compound, symmetry, system, theory, result
Cd₅SSeTe₃, R3m, -, HSE06, average volume per atom 31.9 Å^3/atom
Hg₂SiTe₄, Aem2, -, PBEsol, density 7.091 g/cm³; average distance from each atom to its closest neighbor 2.645 Å; length of lattice vector a 8.536 Å; lattice constant b 8.514 Å; lattice parameter c 12.11 Å
Cu₄NiPt₂Rh, I4/mmm, -1% (001) biaxial strain, LDA, electronic density of states near the Fermi level (within about 0.2 eV) 1.354 states/eV per atom
MnSn₄, Fmmm, -, MACE-MPA-0 (machine-learned potential), formation energy from the elements 0.05 eV/atom
MgPb₃Se₄, R3̄m, -, HSE06, average volume per atom 27.1 Å^3/atom
C₁₂H₂₄N₂Te₂, P1̄, -, r²SCAN+D3(BJ), calculated minimum direct energy gap 1.151 eV
CoPt4Ni8, C2/m, -, MACE-MPA-0 (machine-learned potential), minimum optical phonon frequency ω_min at the Γ point (imaginary modes negative) 62.51 1/cm
BrI₅Rh₂, Cm, -, r²SCAN+rVV10, formation energy from the elements -0.68 eV/atom